formula  case  observed  functional  calculated smallest direct gap [eV]
SbAlSe2Te  free-standing 2D crystal  -  HSE06  1.119
2H-tin(IV) sulfide  under an applied pressure of 4.5 GPa  SnS2 (CdI2 type (C6), P-3m1) at ambient pressure: smallest direct gap 2.88 eV (direct transition, optical absorption)  LAK  2.565